beta-Ga<sub>2</sub>O<sub>3</sub>, Li<sub>i</sub>-C<sub>O</sub>, charge -1, on the O site with 4 Ga at 1.87 to 2.07 Å, atom: Li with 3 O at 1.80 to 1.89 Å, 1 C at 2.21 Å and 2 Ga at 2.25 to 2.30 Å, part of the defect
functional: HSE06 ΔSCF on r²SCAN geometries
remark: such values missed their lab check, which had only other elements
Li 1s core-level shift with respect to Li_Ga in the -2 charge state: 0.72 eV

wurtzite GaN (P63mc), Li on Ga's site next to interstitial Li, charge -1, atom: Li with 4 N at 1.85 to 2.23 Å and 1 Li at 1.92 Å, part of the defect
functional: r²SCAN ΔSCF
remark: such values missed their lab check, which had only other elements
Li 1s core-level shift with respect to Li_Ga in the -2 charge state: 1.12 eV
initial-state Li 1s binding-energy shift with respect to the Li_Ga defect with charge -2: 1.27 eV
final-state screening term in ΔE<sub>B</sub>(Li 1s) relative to Li_Ga(q = -2): -0.15 eV

MgO (Fm-3m), Ga on Mg's site next to Li on Mg's site, charge 0, atom: Li with 6 O at 2.12 to 2.19 Å, part of the defect
functional: r²SCAN ΔSCF
remark: such values missed their lab check, which had only other elements
Li 1s core-level shift with respect to Li_Mg in the -1 charge state: 0.41 eV
initial-state Li 1s binding-energy shift with respect to the Li_Mg defect with charge -1: 0.40 eV
final-state screening term in ΔE<sub>B</sub>(Li 1s) relative to Li_Mg(q = -1): 0.01 eV